DFT results

We ran rigid-ion Morse (force field) on reidite (SiZrO4) in I4_1/a (at 3 GPa) and found that its relative enthalpy ΔH vs. the P-4m2 polymorph is -682.6 meV atom⁻¹.